Simulation summary

When Cu4Ni(101) surface in I4/mmm (7.4 Å thin film) is calculated with vdW-DF-cx, the DOS near E_F (about ±0.2 eV) is 0.698 states/eV per atom. When a (100) film of SrMg2Ir2 (about 11 Å thick (on the ordered crystal's own axes)) is calculated with HSE06, the workfunction is 3.87 eV. When GaIn4P4Sb(010) surface in Imm2 (4.2 Å thin film) is calculated with HISS+SOC, the calculated direct gap E_g,dir is 1.459 eV. We ran HSE06 on RuCs4O4(001) surface in I4/m (5.9 Å thin film) (remark: not the ground state) and found that its ionization energy is 2.70 eV. We ran r2SCAN on a neutral cobalt monovacancy (V_Co) in CoMoP in Pnma (24-site supercell) and found that its mean outward relaxation of the nearest neighbours around the defect is -0.051 Å and its largest displacement of a host atom is 0.112 Å. We ran PBEsol on Mg2Ba3(101) surface in P4/mmm (4.2 Å thin film) and found that its DOS near E_F (about ±0.2 eV) is 1.961 states/eV per atom. We ran r2SCAN+D3(BJ) on a 2D sheet of GeSeTe in Pmm2 (5-layer-thick film) and found that its energy of cleavage is 0.38 J/m^2. We ran DD-r2SCANH on AgYSe2 in P2/m and found that its calculated VBM–CBM gap is 2.64 eV. When a neutral Si vacancy in Ta2RuSi2 in C2/m (30-atom cell, from the pure elements) is calculated with PBEsol, the E_f is 3.50 eV. When Se substituting for S (site 2 of 10) in AgZn3InS5 in P1 (1 in 20) is calculated with PBEsol, the substitution energy is 0.33 eV. We ran PBEsol on Fe substituting for V in TiVO4 in Pca21 (1 in 8) (remark: doubtful: the moment doesn't fit the electron count, so bands are partly filled on this k-mesh) and found that its net spin magnetization integrated over the cell is 10.28 μB and its max. atomic spin moment m_s is 3.632 μB. We ran PBEsol on neutral antisite hafnium on the cobalt sublattice (Hf_Co) (site 2 of 3) in Co2FeHf3 in P-3m1 (supercell size: 36 atoms, reference: pure elements) and found that its E_f is 2.50 eV. We ran HISS+SOC on CdMgSe2(010) surface in Cm (10.6 Å thin film) and found that its ionization energy is 6.78 eV. When InCuAuHf in F-43m is calculated with r2SCAN, the DOS near E_F (about ±0.2 eV) is 0.312 states/eV per atom and the mean magnitude of the group velocity on the Fermi surface is 7.636 10⁵ m/s. When Sn2Ge4Te3S3 in Pm is calculated with vdW-DF-cx (remark: doubtful: it includes the strain energy of another functional's geometry), the heat of formation is -0.28 eV/atom. We ran PBEsol on PdNb2(100) surface in Fmmm (3.6 Å thin film) and found that its DOS near E_F (about ±0.2 eV) is 1.426 states/eV per atom.